DFT results

Q: What does PBEsol give for Ba<sub>3</sub>MnSb<sub>2</sub>O<sub>6</sub> in P-3m1?
A: The average volume per atom is 17 Å³/atom.

Task: estimate the r²SCAN result for SrMgPd<sub>2</sub>Hg in I-4m2 (on the lattice of SrMgPd2Zn).
Answer: mean nearest-neighbor separation 2.734 Å and ⟨d⟩ from the Hg site to its 4 NNs 2.666 Å

Q: What does r²SCAN give for Hg<sub>2</sub>CdSTe<sub>2</sub> in I-4m2?
A: The enthalpy of formation is -0.3 eV per atom.

Task: estimate the HISS+SOC result for ScZr<sub>2</sub>Cu<sub>3</sub>Al<sub>3</sub> in Amm2.
Answer: average volume per atom 17 Å³/atom

Task: estimate the r²SCAN-L result for WIr<sub>5</sub>Pd<sub>2</sub> in Fmmm.
Answer: DOS near E<sub>F</sub> (about ±0.2 eV) 0.863 states/eV per atom

Q: What does RPA@r²SCAN give for TaPt in Pm-3m?
A: The enthalpy of formation is -0.3 eV per atom.

Q: What does PET-OMat-S (machine-learned potential) give for MgAg<sub>2</sub>SiS<sub>2</sub>TeSe in Cc?
A: The G<sub>Hill</sub> is 8.80 GPa, the Young's modulus E in the Hill approximation is 22.64 GPa, the ν<sub>H</sub> is 0.286, the longitudinal wave velocity of the polycrystalline aggregate is 2.687 km s⁻¹, the isotropic aggregate V<sub>S</sub> is 1.471 km s⁻¹ and the Debye temperature (elastic) is 161.8 K.

Q: What does PBEsol give for SrCuSCl in P4/nmm (remark: without LO-TO splitting)?
A: The ω<sub>max</sub>(Γ) is 284 cm⁻¹.